Computed values

BaPb3S4 (P4/mmm); GGA-PBEsol; lowest q = 0 optical phonon frequency ν_opt (minus sign if imaginary) -59.16 cm⁻¹
Ba2NiAg3Si2 (P3m1); GGA-PBEsol; lowest q = 0 optical phonon frequency ν_opt (minus sign if imaginary) 39.50 cm⁻¹